First-principles data

MACE-MPA-0 (machine-learned potential) predicts that C4HfNZr4 (space group I4/mmm, No. 139) has a lowest zone-center optical phonon frequency (negative if imaginary) of 107.4 cm^-1.
r2SCAN meta-GGA predicts that Pt5Ni7 (space group C2/m) has a lowest zone-center optical phonon frequency (negative if imaginary) of 77.24 cm^-1.
SevenNet-l3i5 (machine-learned potential) gives Ir4Mn (space group I4/m, No. 87) (remark: not the ground state) a lowest zone-center optical phonon frequency (negative if imaginary) of 96.11 cm^-1.
PET-MAD-S 1.6 (machine-learned potential) predicts that Au2Pd8Te (space group C2/m, No. 12) has a lowest zone-center optical phonon frequency (negative if imaginary) of 65.51 cm^-1.
PET-OMAD-S (machine-learned potential) predicts that SSbSc2 (space group R3m, No. 160) has a lowest zone-center optical phonon frequency (negative if imaginary) of 134.9 cm^-1.
DFT (PBEsol) predicts that HgMg2Se3 (space group Cc, No. 9) has a lowest zone-center optical phonon frequency (negative if imaginary) of 27.63 cm^-1.
DFT (PBEsol) predicts that CdCl6InTi (space group P312, No. 149) has a lowest zone-center optical phonon frequency (negative if imaginary) of 36.92 cm^-1.
SevenNet-l3i5 (machine-learned potential) predicts that CuNbRu (space group I4mm, No. 107) has a lowest zone-center optical phonon frequency (negative if imaginary) of 158.2 cm^-1.
PET-MAD-S 1.6 (machine-learned potential) gives Br6CsSbSr (space group P312, No. 149) a lowest zone-center optical phonon frequency (negative if imaginary) of 15.56 cm^-1.
DFT (PBEsol) gives Y5ScAl4 (space group P4/mmm) a lowest zone-center optical phonon frequency (negative if imaginary) of 65.16 cm^-1.
DFT (PBEsol) predicts that CoIr2Ti4 (space group R-3m, No. 166) has a lowest zone-center optical phonon frequency (negative if imaginary) of 92.14 cm^-1.
SevenNet-0 (machine-learned potential) predicts that C3Cr2Ti2 (space group C2/m, No. 12) has a lowest zone-center optical phonon frequency (negative if imaginary) of 165.9 cm^-1.